Within HSE06, the Ga-vacancy pair (Ga$_{Zr}$–V$_{O}$) in monoclinic zirconia [P2$_{1}$/c] (charge -2, spin 1/2, on the O site with 3 Zr at a mean 2.09 Å, about C1 symmetry, nucleus: Zr with 6 O at 2.11 to 2.26 Å, with the most spin) (remark: hardly checked against measurements for such a metal; the orbital term is left out, and may be large; the isotropic part lacks core polarization) is found to have a ⁹¹Zr dipolar hyperfine term T (A∥ = a$_{iso}$ + 2T) of 12.7 MHz.